DFT results

r2SCAN-D4//ωB97X-D3(BJ) predicts that the gas-phase dissociation IrO2I → IrO2 + I (remark: not checked against measurements) has an energy required to break the bond at T = 0 K of 2.86 eV. HSE06 hybrid DFT gives a Cl substitutional in diamond (C) (charge +1, spin 1, about C2v symmetry, nucleus: C with 4 C at 1.48 to 1.56 Å, 1.48 Å from the atom with the most spin, mean of 4 alike) an isotropic ¹³C hyperfine coupling constant of -9.35 MHz, a ¹³C anisotropic hyperfine parameter b (A∥ = a + 2b) of 0.49 MHz, a Voronoi spin population of the atom of -0.004 electrons, a Ns↑ − Ns↓ in the atom's PAW sphere of -0.003 electrons and a PAW-sphere p spin population of the atom of -0.017 electrons. harmonic transition-state theory on optB88-vdW//rev-vdW-DF2 predicts that the reaction CO2* → CO* + O* on Ru(0001) precovered with 11.8 O per nm² (1.02 nm² cell) (remark: the same calculation in rev-vdW-DF2 missed its lab check on clean surfaces' barriers) has a decadic logarithm of the forward rate coefficient in s⁻¹ at 200 °C of -3.9, a decadic logarithm of the forward rate coefficient in s⁻¹ at 300 °C of -1.3, a decadic logarithm of the forward rate coefficient in s⁻¹ at 400 °C of 0.5, a common logarithm of the rate constant of the back reaction in s⁻¹ per site, at 300 °C and unit coverages of -0.1 and a log10 of the reactive sticking coefficient at 300 °C, neglecting site blocking by the layer of -13.0. optB88-vdW//rev-vdW-DF2 predicts that the reaction Sc(Cp)* → Sc* + (Cp)* on Al/Sc-terminated Al3Sc(111) (remark: this method puts whole depositions too far uphill) has an energy change of the surface reaction, each species adsorbed on its own of 1.25 eV. DD-PBE0 predicts that N occupying the oxygen site in amorphous 1:3:2 In-Ga-Zn oxide (in place of an O atom that was bonded to Ga at 1.86 and 1.89 Å and In at 2.19 Å, Fermi level at the bottom of the conduction band, with 1/2 N2 and 1/2 O2 as references) (remark: a learned potential made the glass; not checked against measurements, and a related check on crystals missed; one site in one model; includes a lasting rearrangement of the glass) has a defect formation energy E^f[X^q] for q = +1 of 6.44 eV. r2SCAN + T-matrix and Boltzmann transport predicts that V on Ga's site in zinc-blende GaAs (F-43m) (neutral, 2 unpaired electrons, 1e20 defects/cm³) (remark: this method missed its lab check; leaves out scattering by the defect's spin or reorientation) has a κL (300 K, boundary MFP 20 nm) of 6.58 W/m-K, a κL (300 K, boundary MFP 100 nm) of 14.0 W/m-K and a κL (300 K, boundary MFP 1000 nm) of 24.7 W/m-K. r2SCAN meta-GGA gives an In atom (bonded to 5 O; 3.80 Å from the defect) at an O vacancy (charge +2; the missing O was bonded to 1 In and 3 Zn; nearest metals Zn at 2.3 Å, Zn at 2.3 Å, Zn at 2.5 Å, In at 2.5 Å and Zn at 3.0 Å) in amorphous In-Zn oxide (In:Zn = 1:1) (remark: such values missed their lab check, which had only other elements; a learned potential made the glass) a quadrupole coupling constant C_Q of ¹¹⁵In of -259 MHz and an electric field gradient asymmetry parameter of 0.49. rev-vdW-DF2 gives a stack of two identically oriented WS2 monolayers gliding from the AbA BcB to the AbA CaC arrangement (stacking sequence read from the bottom up, capital letters denote anions) (remark: not checked against measurements) an a (fixed at the monolayer value) of 3.170 Å, a change in the electrostatic potential step (top vacuum minus bottom vacuum) of 122.4 mV, a magnitude of ΔP_2D/2 on switching (out-of-plane dipole per unit area) of 0.542 pC/m, a 2D stiffness coefficient C11 of a single layer of 150.3 N/m and a 2D stiffness coefficient C12 of a single layer of 31.2 N/m. r2SCAN meta-GGA gives the Σ9 (111)/(-1-15)[1-10] asymmetric tilt grain boundary in rock-salt TaC a largest interstitial void radius, measured to the nearest nucleus of 2.18 Å. PBEsol on r2SCAN geometries gives Sn substituting for Ni in AlNi (Pm-3m) (remark: not checked against measurements) a dissolution energy of Sn with elemental bulk Sn and Ni as reference states of 3.49 eV. ωB97M-V/C-PCM//B3LYP-D4 gives Si-C cleavage by HF(aq) in Si(OH)F2-CH2SiH3 (cluster model for SiC or SiCO) (associative pathway, 3 additional explicit waters, etchant concentration 1 mol/L) (remark: this method missed its lab check) a largest free energy barrier at 25 °C measured from the reactants or any preceding minimum of 152.9 kJ mol⁻¹ and a common logarithm of the transition-state theory (TST) rate per bond per second in 1 molar etchant at 25 °C of -14.0. ωB97M-V//r2SCAN+rVV10 with a CCSD(T) cluster correction predicts that the reaction O-AlMe2* + H2O + H2O → O-AlMe(OH)* + CH4 + H2O (co-reactant's ligand exchange; following O-H* + AlMe3 → O-AlMe2* + CH4; the grafted Al is bonded to one O and one OH of the surface) on α-cristobalite SiO2(101) with 4.9 single silanols per nm² (1.63 nm² cell) (remark: r2SCAN+rVV10 missed its lab check on barriers) has an apparent barrier referenced to separated reactants of -0.52 eV, a reverse activation energy from the adsorbed products of 1.68 eV and a maximum uphill energy along the full pathway through desorption, from any state to any later one of 0.77 eV. r2SCAN+rVV10 predicts that the reaction Ti-O + H2O → Ti-OH + H-O of one molecule with one Ti-O bond in amorphous-phase TiO2 (bond selected as typical, Ti–O distance 1.92 Å, first shell of 6 O for the attacked Ti and 3 Ti for the leaving O, Ti–O–Ti angles involving the bond 97°, 155°) (remark: a learned potential made the glass; the attacked bond doesn't fully break; a higher saddle may lie on the way) has a calculated electronic gap of the cell at k = 0 in the transition state (TS) of 2.98 eV. LAK on r2SCAN geometries gives an O atom (bonded to 2 In and 1 Ga; 2.84 Å from the defect) at an O vacancy holding two H (charge +2; as one H on metal and a hydroxyl; the missing O was bonded to 1 In and 2 Ga; nearest metals Ga at 1.8 Å, Ga at 1.9 Å, In at 2.4 Å, Ga at 3.4 Å and In at 3.8 Å) in a-InGaO (In:Ga = 1:1) (remark: such values missed their lab check; a learned potential made the glass; the sign means little, as η is near 1) a nuclear quadrupole coupling constant C_Q of ¹⁷O of 4.19 MHz. RPBE on r2SCAN+rVV10 geometries gives one Cu atom on suspended single-layer 1H-MoS2 with one O substituting for S on the upper side (remark: the same calculation in r2SCAN+rVV10 missed its lab check) an E_sheet + E_free atom − E_sheet+atom at the most stable site of 0.77 eV, an energy at the penetration transition state, referenced to the free atom of 3.95 eV, a ΔE_min (ref. adatom on pristine sheet) of 0.01 eV and a transition-state energy of through-layer migration, adatom on the pristine layer as reference of 4.72 eV. HSE06-D3(BJ)//r2SCAN+rVV10 predicts that the reaction O-H* + RuO4 → O-RuO3(OH)* on a-HfO2 slab with 6.7 surface OH per nm² (1.19 nm² supercell) (remark: r2SCAN+rVV10 missed its lab check on barriers; one patch of a glass that a learned potential made) has a transition-state energy referenced to the reactants at infinite separation of 0.78 eV. r2SCAN meta-GGA gives Ti at the Σ5 (310)[001] symmetric tilt grain boundary in fcc Rh (substituting for Rh, 1.09 solute atoms per nm²) a shortest Ti-Rh contact of 2.59 Å, a Bader partial charge on the Ti solute of 1.56 e and a GB expansion along the plane normal, referenced to the clean GB of 0.00 Å. r2SCAN with semicore states predicts that an In atom (bonded to 6 O at 2.05 to 2.57 Å) in a-InZnO (In:Zn = 1:3) (non-defective cell, melt-quench realization 3) (remark: such values missed their lab check, which had only other elements; a learned potential made the glass) has a quadrupole coupling constant C_Q of ¹¹⁵In of -304 MHz. r2SCAN+rVV10 gives the etch step *Sr + *OH + HCl(g) → *Sr-Cl + H2O(g) (HCl turning OH into H2O, with its Cl going to Sr; once the site has reacted with 1 HCl) on bare tetragonal SrTiO3(001), SrO-ended (1.21 nm² cell) (remark: the saddle covers only a later part of the step) a Bader atomic charge of the reacting titanium atom in the transition-state structure of 2.31 e, a Bader atomic charge of the reacting oxygen atom in the transition-state structure of -1.38 e, a Bader atomic charge of the reacting chlorine atom in the transition-state structure of -0.40 e and a Bader atomic charge of the reacting hydrogen atom in the transition-state structure of 0.36 e. HSE06 (relaxed in HSE06) gives interstitial O2 in amorphous Ga-Zn-O (Ga:Zn = 1:2) (site beside a cavity, triplet O2 when q = 0, no metal–O bond at either end) (remark: a learned potential made the glass; not checked against measurements, and a related check on crystals missed; one site in one model) an Ec − ε(0/2-) of 0.77 eV, an Ec − ε(0/-) of 0.70 eV and an Ec − ε(-/2-) of 0.83 eV. r2SCAN ΔSCF on r2SCAN+rVV10 geometries gives an O atom (bonded to H and C, and to Ti of the surface) of intact adsorbed MeOH on bare TiN(100) surface (adsorbate coverage of 0.86 per nm²) (remark: not checked against measurements) a core-level O 1s binding-energy shift (relative to O bonded to H and C in gaseous MeOH, after adding the adsorbate-free surface's work function) of -1.94 eV, an initial-state part of the O 1s shift (relative to O bonded to H and C in gaseous MeOH, after adding the adsorbate-free surface's work function) of 1.35 eV and a final-state (screening) part of the O 1s shift (relative to O bonded to H and C in gaseous MeOH, after adding the adsorbate-free surface's work function) of -3.29 eV. r2SCAN+rVV10 gives H2 adsorbed on a full inhibitor layer of (diethylamino)trimethylsilane (bound by SiMe3(NEt2) + H* → SiC3H9* + C4H11N; 2.7 per nm²) on amorphous Al2O3 with 7.2 OH per nm² (1.11 nm² cell) (remark: this method missed its lab check on layers' densities and losses; one patch of a glass that a learned potential made; the slab has a lower form) an energy change on adsorption of the intact molecule (negative if bound) of -0.05 eV. HSE06 (partly with r2SCAN force constants) + T-matrix and Boltzmann transport gives Se substituting for O in GaInZnO4 (R3m) (ordered model, O site with 1 Ga and 3 Zn nearest neighbors, neutral defect density 1e20 cm⁻³) (remark: the same calculation in r2SCAN missed its lab check; the real, disordered material conducts heat much less well) an average defect scattering rate of 0.5 THz phonons from mass contrast alone of 0.0045 ns⁻¹, an average defect scattering rate of 1 THz phonons from mass contrast alone of 0.076 ns⁻¹, an average defect scattering rate of 1.5 THz phonons from mass contrast alone of 0.43 ns⁻¹, an average defect scattering rate of 2 THz phonons from mass contrast alone of 1.7 ns⁻¹, an average defect scattering rate of 3 THz phonons from mass contrast alone of 10 ns⁻¹ and an average defect scattering rate of 4 THz phonons from mass contrast alone of 26 ns⁻¹. HSE06 on r2SCAN geometries predicts that an O atom (bonded to 2 In and 1 Ga; 2.98 Å from the defect) at interstitial H (charge -1; as H on metal; nearest metals Ga at 1.6 Å, Ga at 2.9 Å, Ga at 3.1 Å, In at 3.2 Å and In at 3.2 Å) in amorphous In-Ga-Zn oxide (In:Ga:Zn = 1:4:1) (remark: such values missed their lab check; a learned potential made the glass; usually not the lowest form at this charge; includes a lasting rearrangement of the glass) has a nuclear quadrupole coupling constant C_Q of ¹⁷O of -4.35 MHz. r2SCAN on r2SCAN+rVV10 geometries predicts that a C atom (in C2H3O; bonded to 3 H and C) of reacted acetic acid (split into C2H3O (on Ni and Si) and OH (on Si)) on bare (010) surface of NiSi (space group Pnma, b < a and b < c) (adsorbate coverage of 0.89 per nm²) (remark: the thin slab distorts; the surface is metastable, as it has a lower form; other products may be lower) has a Bader atomic charge q(C) in the electronic ground state of -0.04 e, a C Bader charge (core-hole state, incl. hole charge) of -1.10 e and a Bader electrons gained by the adsorbate upon core-hole creation (overestimates the charge transfer) of 0.59. r2SCAN-D4//ωB97X-D3(BJ) gives the gas-phase dissociative electron attachment e⁻ + GeF → Ge⁻ + F (remark: not checked against measurements) a 0 K thermochemical threshold energy of 3.89 eV. ωB97X-D3(BJ) predicts that gaseous Se(SiH3)2 (name: bis(silyl)selenium) has a Hirshfeld charge q(Se) of -0.15 e and a Hirshfeld charge on each silyl ligand of 0.07 e. r2SCAN meta-GGA predicts that an H atom (of a hydroxyl; nearest O at 0.972 and 2.19 Å; its O has Ga at 1.86 Å (which has 4 O), Zn at 2.15 Å (4 O)) at interstitial H (charge -1; as a hydroxyl; nearest metals Ga at 2.3 Å, Zn at 2.8 Å, Ga at 3.0 Å, Ga at 3.1 Å and Ga at 3.1 Å) in a-GaZnO (Ga:Zn = 5:1) (remark: such values missed their lab check, which had only other elements; a learned potential made the glass; metals trap two of the electrons, and in HSE06 such forms are almost never as stable as charge +1) has a ²H NMR quadrupolar coupling parameter C_Q of 0.279 MHz and an electric field gradient asymmetry parameter of 0.06. TASK on r2SCAN geometries predicts that bulk InAs (F-43m) in which Se substitutes for 6.25% of the As (N_Se = 1.1×10²¹ cm⁻³) (neutral dopant repeated periodically, cell clamped at the dopant-free r2SCAN+rVV10 lattice, SO coupling ignored) (remark: the same calculation in HSE06 missed its lab check; the sampled k-points may miss some valleys) has a Fermi energy measured from the top of the valence band of 2.014 eV, an energy upshift ΔE of the fundamental absorption edge of 1.498 eV, a m*_opt (electrons) of 0.272 m_0 and a bare plasma frequency ωp of 2.37 eV. optB88-vdW//r2SCAN+rVV10 gives the reaction Mo(NtBu)2(NMe2)2 → Mo(NtBu)2(NMe2)* + NMe2* (Mo(NtBu)2(NMe2)2 = bis(tert-butylimido)bis(dimethylamido)molybdenum) at a full inhibitor layer of 3-hexyne (bound by hexyne → C6H9* + ½ H2; 3.4 per nm²) on bare W(110) (1.48 nm² cell) (remark: not checked against measurements; a product has no bond to the surface, and might desorb) a ΔE, separated reactants → adsorbed products of 2.33 eV. LAK on r2SCAN geometries predicts that a Zn atom (bonded to 4 O; 2.55 Å from the defect) at an O vacancy holding one H (charge +1; as H on metal; the missing O was bonded to 4 Zn; nearest metals Zn at 2.1 Å, Zn at 2.3 Å, Zn at 2.4 Å, Zn at 2.6 Å and Zn at 3.3 Å) in In-Ga-Zn oxide (amorphous, 1:1:4 metal atomic ratio) (remark: such values missed their lab check; a learned potential made the glass; includes a lasting rearrangement of the glass) has a ⁶⁷Zn C_Q of 20.1 MHz. harmonic transition-state theory on RPBE//rev-vdW-DF2 predicts that the reaction HCOOH* → HCO* + OH* on Mo(110) precovered with 8.9 Cl per nm² (1.12 nm² cell) (remark: the layer rearranges into a higher form than its reference, and a lower one may exist) has a decadic logarithm of the forward rate coefficient in s⁻¹ at 200 °C of -13.0, a decadic logarithm of the forward rate coefficient in s⁻¹ at 300 °C of -9.0, a decadic logarithm of the forward rate coefficient in s⁻¹ at 400 °C of -6.2, a common logarithm of the rate constant of the back reaction in s⁻¹ per site, at 300 °C and unit coverages of 0.5 and a log10 of the reactive sticking coefficient at 300 °C, neglecting site blocking by the layer of -25.2.